formula; space group; case; method; remark; result
RaAg2SnSe4 (100); I222, orthorhombic; 10.5 Å thick film; r2SCAN; doubtful: the cells may differ in a second way, such as a distortion that only some of them made, so their differences needn't come from the stated change; computed Eg (direct) 1.077 eV
Cd3HgSeTe3; Cm, monoclinic; -; PET-OMAD-S (machine-learned potential); -; minimum optical phonon frequency ω_min at the Γ point (imaginary modes negative) 21.11 1/cm
TaNiP; Pnma, orthorhombic; neutral boron at an interstitial site (B_{i}), 24-atom simulation cell; HISS; -; average DOS within approximately ±0.4 eV of the Fermi level 0.231 states/eV per atom
Y2NBr3; C2/m, monoclinic; -; r2SCAN; -; "ρ 4.450 g/cm^3; average nearest-neighbor distance 2.587 Å; unit cell dimension a 17.58 Å; b lattice parameter 3.865 Å; lattice constant c 11.35 Å; conventional unit cell angle β 123.4 deg"
Sr4YSe5; I4/m, tetragonal; sulfur-on-selenium substitution (S_{Se}) (next to 4 Sr and 2 Y), 1 of 15 replaced; r2SCAN; -; energy of substitution -0.2 eV
Co2P2O7; C2/m; Bi substituting for Co, 1 in 6; PBEsol; doubtful; computed widest DOS gap near the Fermi level EF 0.643 eV
WSe6ICl6; P-1, triclinic; -; LDA; -; average DOS within approximately ±0.4 eV of the Fermi level 0.556 states/eV per atom
MnAlSi (100); P4/nmm, tetragonal; 9.5 Å thick film; PBEsol+DMFT; -; "maximum long-time d-shell magnetic moment in the paramagnetic phase 2.290 μ_B; largest instantaneous d-electron local moment 2.762 μ_B"
RuCu8Al3; P3m1, trigonal; neutral ruthenium on the copper site (Ru_{Cu}) (site 1 of 8), 36-atom simulation cell; r2SCAN; -; average DOS within approximately ±0.4 eV of the Fermi level 0.381 states/eV per atom
Ag2HgGeTeSSe2; P1, triclinic; -; PBEsol; -; cell volume per atom 26 Å³ per atom
Ti3Ta2NbRu6; Fmm2; Hf substituting for Ti (site 3 of 3), 1 in 6; r²SCAN+D3(BJ); -; average DOS within approximately ±0.4 eV of the Fermi level 1.004 states/eV per atom
Pb8Se3S5; P2/m, monoclinic; -; HSE06; -; median optical transition energy 3.357 eV